UCuBi₂ (space group P4/nmm) was studied in r2SCAN+SOC (remark: not the ground state), where its calculated band gap equals 0.00 eV.
Ni5Cu4 (space group I4/mmm) was studied in r2SCAN, where its unit-cell parameter a equals 7.459 angstrom and its cell length c equals 3.518 angstrom.
Lanthanum incorporated on the niobium sublattice (LaNb) in C15 NbCo₂ (1 in every 8 substituted) was studied in HSE12s, where its D(E) averaged from about 0.4 eV below to about 0.4 eV above EF equals 0.720 states/eV per atom.
Within r2SCAN+rVV10, a neutral sulfur vacancy (VS) (site 2 of 3) in Li₅AlS₄ (space group P2₁/m) (supercell size: 40 atoms, reference: pure elements) is found to have an E_form of 4.34 eV.
A neutral interstitial nitrogen atom (Nᵢ) in Zr₄InTe₈ (space group R3̄m) (supercell size: 26 atoms, reference: pure elements) was studied in PBEsol, where its E_form equals -0.09 eV.
MgNiP(100) (space group P4/nmm) (d_slab = 5.6 Å) was studied in LDA, where its workfunction equals 4.42 eV.
Within LDA, the (110) surface of Ta4NbW (space group P4/mmm) (9.2 Å film) (remark: doubtful) is found to have a D(E) averaged from about 0.2 eV below to about 0.2 eV above EF of 1.084 states/eV per atom.
Tellurium incorporated on the phosphorus sublattice (TeP) (next to 4 Al) in GaAl₅N₃P₃ (space group P3m1) (1 in every 12 substituted) was studied in SevenNet-0+D3(BJ) (machine-learned potential), where its energy of substitution equals 0.92 eV.
A neutral indium vacancy (VIn) (site 1 of 2) in Sc₃In₂Al₃N₈ (space group P3m1) (48 atoms per supercell) was studied in PBEsol (remark: doubtful: the moment doesn't fit the electron count, so bands are partly filled on this k-mesh), where its total spin moment ms of the cell equals 2.816 μ_B and its maximum local spin moment equals 0.635 μ_B.
Sn₂GeSi(001) (space group P2₁/m) (H-capped slab of thickness 7.0 Å) was studied in HSE06, where its CBM depth below vacuum equals 3.63 eV.
Arsenic incorporated on the copper sublattice (AsCu) in delafossite ScCuO₂ (space group R3̄m) (1 in every 7 substituted) was studied in Hartree-Fock, where its total spin moment ms of the cell equals 2 μ_B.
Within HSE12s, the (110) surface of RhPdZnAl (space group P4mm) (10.7 Å film) is found to have a D(E) averaged from about 0.2 eV below to about 0.2 eV above EF of 0.290 states/eV per atom.
Within r2SCAN, Sc₄Si₃GeO₁₄ (space group R3̄m) is found to have an atomic volume of 9.4 Å³ per atom.
Within HSE12s, the (100) surface of K2NaTiOF5 (space group I4mm) (5.9 Å film) is found to have an ionization potential of 8.17 eV.
Within MACE-MPA-0 (machine-learned potential), arsenic incorporated on the tin sublattice (AsSn) in NiAuSnSb (space group P3m1) (1 in every 9 substituted) is found to have an energy of substitution of 0.44 eV.
Within HSE06, selenium incorporated on the antimony sublattice (SeSb) in half-Heusler ThRhSb (1 in every 8 substituted) (remark: doubtful: it includes the strain energy of another functional's geometry) is found to have an energy of substitution of 0.61 eV.
Within HSE06, InAl₅As₂Sb₄ (space group P3m1) is found to have a calculated largest eigenvalue gap in the neighborhood of the Fermi level of 0.584 eV and a calculated ε(lowest unoccupied) − ε(highest occupied) of 0.584 eV.
Neutral gallium on the indium site (GaIn) in Mg₂In₃GaO₈ (space group R3̄m) (supercell size: 56 atoms, reference: pure elements) was studied in vdW-DF-cx (remark: doubtful: it includes the strain energy of another functional's geometry), where its E_form equals -0.98 eV.
Within PBEsol+D3(BJ), gallium incorporated on the mercury sublattice (GaHg) in AgCuHgGeTe₄ (space group I4̄) (1 in every 5 substituted) (remark: doubtful: it includes the strain energy of another functional's geometry) is found to have an energy of substitution of -0.08 eV.
Within PBEsol, FePt₃(100) (space group I4/mmm) (d_slab = 7.7 Å) is found to have a D(E) averaged from about 0.2 eV below to about 0.2 eV above EF of 1.161 states/eV per atom, a spin polarisation near the Fermi level of -31.13 % and a maximum local spin moment of 3.196 μ_B.
Within r2SCAN, a neutral niobium vacancy (VNb) in NbCoAl₅ (space group P4/mmm) (28 atoms per supercell) is found to have a mean outward relaxation of the nearest neighbours around the defect of -0.041 angstrom and a displacement d_max of the most displaced host atom of 0.065 angstrom.
Within r2SCAN, Ba₂Lu₂CuAgS₆ (space group Amm2) is found to have a median energy of optical transitions of 6.089 eV.
A neutral O interstitial in PNO (space group I212121) (48-atom cell) was studied in HSE06, where its calculated largest eigenvalue gap in the neighborhood of the Fermi level equals 6.489 eV and its calculated ε(lowest unoccupied) − ε(highest occupied) equals 6.489 eV.
Within PBEsol, MoPtNi2 (space group I-4m2) is found to have a K0 of 276 GPa.
Within PBEsol, Sn₂HgBi₂(100) (space group P4/mbm) (d_slab = 8.6 Å) is found to have a surface formation energy of 0.33 J/m².
Within HSE06, TlCdInBr₆ (space group P312) is found to have an E_f of -1.03 eV/atom.
VFe₄Al₃ (space group P4/mmm) was studied in PBEsol, where its D(E) averaged from about 0.4 eV below to about 0.4 eV above EF equals 0.823 states/eV per atom and its maximum local spin moment equals 0.729 μ_B.
Within PBEsol, the (110) surface of Hf4VC5 (space group I4/mmm) (9.1 Å film) is found to have a workfunction of 3.92 eV.
Within r2SCAN, a neutral palladium vacancy (VPd) (site 4 of 4) in TiMoPd₆ (space group Pmm2) (32 atoms per supercell) is found to have a mean outward relaxation of the nearest neighbours around the defect of -0.045 angstrom and a displacement d_max of the most displaced host atom of 0.076 angstrom.
Tantalum incorporated on the hafnium sublattice (TaHf) in HfZrN₂ (space group P6̄m2) (dopant: Ta, 25%) was studied in MVS, where its D(E) averaged from about 0.4 eV below to about 0.4 eV above EF equals 0.277 states/eV per atom.
Ta₂NbRu₂Cu(110) (space group P4mm) (d_slab = 8.5 Å) was studied in LDA, where its workfunction equals 4.34 eV.
Within PBEsol, the (110) surface of WPt2Cu (space group P4/mmm) (3.9 Å film) is found to have a workfunction of 5.13 eV.